At the LDA level, Bi3As5Se12 (Pm) (remark: doubtful: it includes the strain energy of another functional's geometry) shows an energy of mixing from Bi2Se3 and As2Se3 in the Pnma structure of 28.13 meV/atom.